Compound; Space group; System; Theory; Remark; Result
Y2CoZn; P2_1/m; -; r2SCAN meta-GGA; -; mean spins by Hirshfeld partitioning (Co) 1.19 μB
CaO–ML MoS2 interface; -; -; r2SCAN meta-GGA; "a learned potential made the glass; this method failed its lab check"; "dielectric film density 2.974 g/cc; optical dielectric constant of the insulator 3.377"
PdAu2F8; C2/m; 197Au Mössbauer spectrum; r2SCAN+rVV10; -; "ΔE_Q(Au) 3.05 mm/s; electric field gradient (EFG) V_zz at gold nuclei 24.9 ×10²¹ V/m²; (V_xx − V_yy)/V_zz at the Au site 1"
WMnB; Pnma; -; r2SCAN with spin–orbit coupling; -; "magnetic anisotropy constant K 2.01 MJ/m³; magnetic anisotropy ΔE 0.40 meV per magnetic atom; anisotropy field 7.2 T; magnetic hardness parameter √(K/(μ₀M_s²)) 2.28; theoretical maximum energy product 97 kJ/m³"
Ba2LaSbO6; R-3; barium-on-lanthanum antisite defect, at the allowed chemical potentials that minimize its formation energy; r2SCAN with HSE06 band edges; -; formation energy with the Fermi level at midgap -0.72 eV
anatase (TiO2); -; magnesium interstitial; DD-RSH-CAM; further charges may be stable; "Huang–Rhys factor (lower bound) for hole capture in the +1 charge state 11.4; classical barrier ΔE_b for non-radiative hole capture in the +1 charge state 2.48 eV"
gamma′-GaSe; R-3m; -; r2SCAN with spin–orbit coupling; -; intrinsic carrier concentration at 600 K 6.5e+13 cm^-3
amorphous Sc0.8Y0.2O1.5 on InGaAs2; -; -; r2SCAN meta-GGA; "a learned potential made the glass; this method failed its lab check"; "dielectric film density 3.964 g/cc; optical dielectric constant of the insulator 4.059"